* (001)-oriented rutile-type silica surface, 5.4 Å film: DFT-PBEsol electron affinity 3.69 eV; vs measured: SiO2 (amorphous): electron affinity = 0.9 eV (300 K, approximate)
* dyscrasite (Ag3Sb) [Pmm2, #25]: DFT-PBEsol density of states within about 0.4 eV of the Fermi level 0.263 states/eV per atom
* monoclinic In2AlGaP2As2 [Pm, #6]: DFT (LDA) volume 23.4 Å³/atom
* (11-20)-oriented wurtzite indium nitride surface [P63mc, #186], 5.4 Å film: HSEsol ionization energy 5.95 eV
* hexagonal Na2CuTiS4 [P-6m2, #187], substitutional tantalum on the titanium site, 1 in 4: DFT-PBEsol lattice constant a 4.018 Å, lattice constant c 11.67 Å, mean distance from the doped site to its 5 nearest neighbours 2.335 Å, change in volume per atom 0.385 %
* (110)-oriented half-Heusler MgCuSn surface, 4.4 Å film: DFT (LDA) work function 4.37 eV
* zinc blende gallium phosphide: DFT-PBEsol energy of formation -0.38 eV/atom; vs measured: formation enthalpy = -100.2 kJ/mol (zincblende, 298 K)
* (001)-oriented orthorhombic HfZr2N3 surface [Immm, #71], 4.8 Å film: vdW-DF-cx (remark: doubtful: it includes the strain energy of another functional's geometry) surface energy 3.19 J/m2
* alpha-PbF2 [Pnma]: RPBE theoretical smallest direct gap 4.662 eV; vs measured: PbF2 (cubic, Fm-3m): band gap = 5.0 eV
* orthorhombic TiTaW2 [Cmm2, #35]: DFT (LDA) volume 15.9 Å³/atom
* (11-20)-oriented CuPt-ordered AlGaAs2 surface, 12.2 Å film: DFT-PBE surface energy 0.65 J/m2
* monoclinic SnGe2Si5 [Cm, #8]: GFN1-xTB (tight binding) energy of mixing from Sn3Si5 and Ge3Si5 in the Cm structure -54.98 meV/atom
* (111)-oriented fluorite-type strontium chloride surface [Fm-3m, #225], 8.0 Å film: HSE06@PBE theoretical smallest direct gap 6.845 eV; vs measured: bulk SrCl2 (Fm-3m): band gap = 7.5 eV
* tetragonal BaSrTi2O6 (BST50) [P4mm, #99], substitutional iron on the titanium site (site 1 of 2), 1 in 8: DFT-PBEsol largest spin moment on one atom 1.628 μB
* MoSeTe [C2/m]: PBE+D3(BJ) lattice constant a 27.18 Å, lattice constant b 3.389 Å, lattice constant c 5.853 Å, density 7.597 g/cm³, mean distance to the nearest neighbour 2.589 Å, β of the conventional cell 101.1 °
* argutite (germanium dioxide), (110) surface, 12.7 Å film: SevenNet-l3i5+D3(BJ) (machine-learned potential) surface energy 1.20 J/m2
* (010)-oriented orthorhombic Ti2CN surface [Pmmn, #59], 8.5 Å film: SevenNet-0 (machine-learned potential) surface energy 1.56 J/m2
* tetragonal CdIn2S4 (cadmium indium sulfide) [I41/amd, #141], substitutional phosphorus on the sulfur site, 1 in 16: PBEsol+D3 (remark: doubtful: the moment doesn't fit the electron count, so bands are partly filled on this k-mesh) net spin moment of the cell 0.892 μB, largest spin moment on one atom 0.170 μB
* monoclinic Ru3CoNi4 [P2/m, #10], substitutional copper on the nickel site (next to 4 Ni and 8 Ru), 1 in 16: DFT-r2SCAN density of states within about 0.4 eV of the Fermi level 1.146 states/eV per atom, spin polarisation near the Fermi level -20.86 %, net spin moment of the cell 18.2 μB, largest spin moment on one atom 2.106 μB
* monoclinic Pb2Ti2P3F3 [P2/m, #10], substitutional silicon on the phosphorus site (site 1 of 2), 1 in 9: DFT (LDA) substitution energy 1.16 eV
* (010)-oriented monoclinic TiIrSi2 surface [P21/m, #11], 4.0 Å film: DFT-r2SCAN (remark: doubtful: it includes the strain energy of another functional's geometry) surface energy 1.47 J/m2
* trigonal Ge2PbC3 [P3m1, #156], neutral germanium monovacancy (site 1 of 2), 24-atom cell: TPSS density of states within about 0.4 eV of the Fermi level 0.155 states/eV per atom
* MoVS2Te2 [P3m1], neutral H interstitial, 24-atom cell: DFT (LDA) density of states within about 0.4 eV of the Fermi level 0.304 states/eV per atom, spin polarisation near the Fermi level -11.33 %, net spin moment of the cell 1.73 μB, largest spin moment on one atom 0.557 μB
* (010)-oriented orthorhombic Fe3Co surface [Cmmm, #65], 4.0 Å film: DFT-PBE surface energy 2.33 J/m2